1. Sc4FeRuPd2 (space group P4/mmm): WC (remark: doubtful: it includes the strain energy of another functional's geometry) mixing energy relative to Sc<sub>2</sub>RuPd and Sc<sub>2</sub>FePd in the P4/mmm structure 5.289 meV/atom
2. Pd<sub>4</sub>Ru<sub>3</sub>FeSc<sub>8</sub> (space group I4/mmm, no. 139): DFT-PBEsol mixing energy relative to Sc<sub>2</sub>RuPd and Sc<sub>2</sub>FePd in the P4/mmm structure 2.224 meV/atom